Computed values

Calculations on a neutral fluorine monovacancy (v_F) (site 2 of 3) in a sheet of F8 Mg1 O2 V2 (26-atom cell) with HSE06 yield a computed maximum bandgap in the neighbourhood of the Fermi energy of 3.279 eV, a computed highest occupied to lowest unoccupied eigenvalue gap of 0.437 eV, a total spin magnetic moment of the cell of 1 μ_B and a max. atomic spin moment m_s of 0.368 μ_B.

Calculations on a neutral chlorine monovacancy (VCl) (site 1 of 3) in monoclinic Ba1 Cl5 Gd1 (C2/c) (28-atom cell) with HISS yield a computed maximum bandgap in the neighbourhood of the Fermi energy of 5.464 eV, a computed highest occupied to lowest unoccupied eigenvalue gap of 0.246 eV, a total spin magnetic moment of the cell of 29 μ_B and a max. atomic spin moment m_s of 7.145 μ_B.